First-principles data

orthorhombic K3InP2 (#72), (411)-oriented surface by r2SCAN → surface energy 0.33 J/m²